Simulation summary

compound & symmetry & case & method & remark & result \\
\hline
TiW2NbO8 & Cmm2 & (010) surface, 3.4 Å film & PBEsol & - & work function φ 5.08 eV \\
Fe2Co intermetallic & P-3m1 & (10-10) surface plane, 3.4 Å slab & PBEsol & - & magnetization M 2.44 μB per atom \\
V2Ru3 intermetallic & I4/mmm & - & optB88-vdW & - & density of electronic states g(E) within roughly 0.4 eV on either side of the Fermi level 0.911 states/eV per atom \\
InGaAl8As8Sb2 & Pm & - & optPBE-vdW & - & mh* (harmonic average over directions) 0.209 mₑ; ΔE_mix vs. R3m InAl4As4Sb and R3m GaAl4As4Sb -0.853 meV per atom \\
Pd3Ag2Sn & Cmmm & - & r²SCAN & - & unit-cell parameter a 4.290 angstrom; b-axis lattice constant 12.47 angstrom; c 3.707 angstrom; mass per unit volume 10.95 g/cm3; mean nearest-neighbour distance 2.759 angstrom; minimum distance between any two atoms 2.711 angstrom \\
Cu4In intermetallic & C2/c & - & LDA & - & density of electronic states g(E) within roughly 0.4 eV on either side of the Fermi level 0.290 states/eV per atom \\
Ca3Pd2Au7 intermetallic & C2/m & (1 0 0) surface plane, 9.0 Å slab & r²SCAN & - & density of electronic states g(E) within roughly 0.2 eV on either side of the Fermi level 0.318 states/eV per atom \\
Cu3Al intermetallic & Pmmn & Ni substituting for Cu (site 2 of 2), 1 of 24 replaced & PBEsol & - & density of electronic states g(E) within roughly 0.4 eV on either side of the Fermi level 0.317 states/eV per atom \\
TaMnPt2 intermetallic & I4/mmm & Nb substituting for Ta, 1 of 9 replaced & HSE06 & - & density of electronic states g(E) within roughly 0.4 eV on either side of the Fermi level 0.412 states/eV per atom; degree of spin polarisation around EF -41.86 %; cell spin magnetic moment 29.61 μB; maximum site-projected spin moment 3.939 μB \\
Ti2PtNi2 intermetallic & - & (100)-cut slab, thickness t ≈ 10 Å (ordered-cell indices) & PBEsol & - & density of electronic states g(E) within roughly 0.2 eV on either side of the Fermi level 0.728 states/eV per atom \\
strontium indium aluminum silicide (Sr3InAlSi2) & Imm2 & (0 1 0) surface plane, 4.8 Å slab & r²SCAN+SOC & doubtful: it includes the strain energy of another functional's geometry & γ_surf 0.77 J/m^2 \\
Ti2CSb & P63/mmc & (10-10) surface plane, 5.6 Å slab & r²SCAN+SOC & - & work function φ 3.19 eV \\
ordered Mg0.5Zn0.5O & P4/nmm & Al substituting for Zn, 1 of 8 replaced & r²SCAN & - & unit-cell parameter a 3.009 angstrom; c 8.481 angstrom; average distance from the dopant site to its 6 nearest neighbors 1.963 angstrom; change in cell volume per atom 0.816 % \\
zirconium palladium antimonide (ZrPd2Sb) & P63/mmc & neutral vacant Zr site, 32-atom simulation cell & AM05 & - & density of electronic states g(E) within roughly 0.4 eV on either side of the Fermi level 0.589 states/eV per atom \\
Nb2RhAu2 intermetallic & Immm & - & PBEsol & - & computed band gap 0.00 eV \\
Y2ZnAl & P4/mmm & (110) surface, 7.5 Å film & r²SCAN & - & mean nearest-neighbour distance 3.058 angstrom; geometric slab thickness excluding atomic radii 5.010 angstrom; minimum distance between any two atoms 2.998 angstrom \\